DFT results

| Crystal | Space group | Method | Remark | Mixing enthalpy with respect to I4mm Ba2Ca2SbBiS and I4mm Pb2Ca2SbBiS [meV per atom] |
|---|---|---|---|---|
| BaPbCa2SbBiS | I4mm | DFT (PBEsol) | doubtful: the cell and its end members may not have kept one structure | -14.45 |